Computed values

VO2At (#63) was studied in HSE06+D3(BJ), where its calculated bandgap energy equals 0.00 eV.
Within r²SCAN, Ru2Ge3 (P-4c2) (-1.5% biaxial strain in the (001) plane) is found to have a calculated bandgap energy of 0.56 eV. When unstrained Ru2Ge3 (high-temperature, P-4c2) is measured, the band gap is 0.34 eV (thermal gap).
LiRu2Si (#225) was studied in HSE06, where its calculated bandgap energy equals 0.00 eV.
Within HSE06, TiOsTe (#216) (fixed TiFeTe cell) is found to have a calculated bandgap energy of 1.81 eV.